DFT results

According to optB88-vdW//rev-vdW-DF2, the reaction CH3C(C)C(CH2)(CH3)O* + O* → CH3C(C)C(CH)(CH3)O* + OH* on the Ru(0001) surface (remark: not checked against measurements) has an energy of reaction with all species adsorbed separately of 0.71 eV.
At the RPBE//r2SCAN+rVV10 level, the reaction Br(g) → Br(surface) on Br-covered Ag(100) at a coverage of 3.0 Br atoms/nm², starting from the clean surface (lateral cell area of 1.33 nm²) (remark: r2SCAN+rVV10 missed its lab check) shows a mean ΔE_rxn from zero up to this coverage of -2.42 eV.
At the r2SCAN on r2SCAN+rVV10 geometries level, a C atom (in CH3Al; bonded to 3 H and Al) of the adsorbed product of the step AlMe2* → AlMe* + Me* (earlier: AlMe3 monomer dissociates at its bond to Me) on clean (110) surface of molybdenum (adsorbate coverage of 0.89 per nm²) (remark: the product may have lower forms; a charge-transfer final state, so the main line may lie higher) shows a Bader charge on C in the core-hole state, including the charge of the hole of -1.36 e and a Bader electrons gained by the adsorbate upon core-hole creation (overestimates the charge transfer) of 0.95.
At the transition-state theory on ωB97M-V//r2SCAN+rVV10 level, the reaction [C4H10O3Si]H* + Ru(EtCp)2 → [C4H10O3Si]Ru(EtCp)* + EtCpH (Ru(EtCp)2 = bis(ethylcyclopentadienyl)ruthenium) at a full inhibitor layer of butyltrihydroxysilane (bound by Si(nBu)(OH)3 + NH2* → SiC4H11O3* + NH3; 3.4 per nm²) on a-Si3N4 with an areal density of 4.3 per nm² for NH2 and 4.3 per nm² for NH (in-plane cell area 1.16 nm², pressure of the gas 10 Pa) (remark: not checked against measurements; its edge-sharing tetrahedra may be unusually reactive; one patch of a glass that a learned potential made; the slab has a lower form; with estimated vibrations) shows an Arrhenius Ea of the reaction from the adsorbed state at 250 °C of 3.30 eV, a log10 k_fwd (k_fwd in s⁻¹, adsorbed reactant) at 250 °C of -18.9, a common logarithm of the rate coefficient for the reverse process (per second) at 250 °C of 5.7, an Ea for desorption of the gaseous product (Arrhenius, 250 °C) of 0.76 eV, a log10 k in s⁻¹ for the product desorption step at 250 °C of 8.5 and a log10 of the reaction probability at 250 °C of -27.3.